Simulation summary

Sc2GaAl2N5 in R3m was studied in EV93, where its electron band mass equals 0.46 m₀. TaRuP in F-43m, No. 216 was studied in TASK, where its electron band mass equals 0.30 m₀. Sr$_2$AsCl in R-3m, No. 166 was studied in r2SCAN, where its electron band mass equals 0.46 m₀. Within PBEsol, AlIn2LiCl6 in Fm-3m, No. 225 is found to have an electron band mass of 0.37 m₀. Within PBEsol, Ga$_4$AlN$_5$ in I-4, No. 82 is found to have an electron band mass of 0.19 m₀. Mg2Cd2SeTe3 in Amm2 was studied in TASK, where its electron band mass equals 0.22 m₀. Within HSE06, Ba$_2$MgS$_2$BrCl in I4mm, No. 107 is found to have an electron band mass of 0.75 m₀. Within HSE06, GeZr2S3Se3 in P3m1 is found to have an electron band mass of 0.43 m₀. Within MS-B86bl, Ca$_2$Al$_2$S$_5$ in Ima2, No. 46 is found to have an electron band mass of 0.43 m₀. In$_2$Al$_3$As$_3$Sb$_2$ in Imm2, No. 44 was studied in PBEsol, where its electron band mass equals 0.05 m₀. Within r²SCAN+D3(BJ), In2Ga2Te5S in Cm is found to have an electron band mass of 0.19 m₀. CuAgAl2C2O2Cl8 in P1 was studied in r²SCAN+D3(BJ) (remark: doubtful), where its electron band mass equals 6.69 m₀. Within vdW-DF, Ca$_2$BiSbO$_6$ in R-3, No. 148 is found to have an electron band mass of 0.60 m₀. Rb$_4$TlBr$_5$ in I4, No. 79 was studied in HSE12s, where its electron band mass equals 0.62 m₀. Ca$_3$Ga$_3$Ge$_2$SbO$_{14}$ in P321, No. 150 was studied in PBEsol, where its electron band mass equals 0.38 m₀. MgSeO$_4$ in I-4, No. 82 was studied in r2SCAN, where its electron band mass equals 0.65 m₀. Within LDA, YScAlN$_3$ in P3m1, No. 156 (remark: doubtful: the gap is so narrow that the bands may be inverted) is found to have an electron band mass of 0.27 m₀. LiIrTe$_2$ in P6$_3$/mmc, No. 194 was studied in HSE06, where its electron band mass equals 0.45 m₀. Within PBEsol, NaLiS in F-43m, No. 216 is found to have an electron band mass of 0.32 m₀. ScZn$_2$SbSO$_5$ in P1, No. 1 was studied in SCAN+rVV10, where its electron band mass equals 0.31 m₀. Within PBEsol, Cs$_3$Au$_2$I in Immm, No. 71 is found to have an electron band mass of 0.47 m₀. Au$_2$Al$_2$SeS$_3$ in Cm, No. 8 was studied in r2SCAN, where its electron band mass equals 0.49 m₀. Within r2SCAN, Cd$_2$Mg$_5$Se$_7$ in R3m, No. 160 is found to have an electron band mass of 0.19 m₀. Within PBEsol, Rb2AuI in R-3m (remark: doubtful) is found to have an electron band mass of 0.49 m₀. HgBe3S3Se in R3m was studied in PBEsol, where its electron band mass equals 0.31 m₀. Within mBEEF, Rb$_2$H$_2$Te in C2/c, No. 15 is found to have an electron band mass of 1.05 m₀. CdBe2S2Se in Imm2 was studied in PBEsol, where its electron band mass equals 0.44 m₀. PbHg$_4$S$_4$Se in R3m, No. 160 was studied in r2SCAN (remark: doubtful: the gap is so narrow that the bands may be inverted), where its electron band mass equals 0.06 m₀. Rb$_2$GaF$_5$ in P4/mmm, No. 123 was studied in HISS, where its electron band mass equals 0.57 m₀. Hf2N2Te in Immm was studied in GLLB-SC (remark: doubtful), where its electron band mass equals 0.45 m₀. Within r2SCAN, Be2CdZnSe4 in Amm2 is found to have an electron band mass of 0.18 m₀. Within OFR2, K$_2$PdF$_3$Br in Amm2, No. 38 is found to have an electron band mass of 1.17 m₀.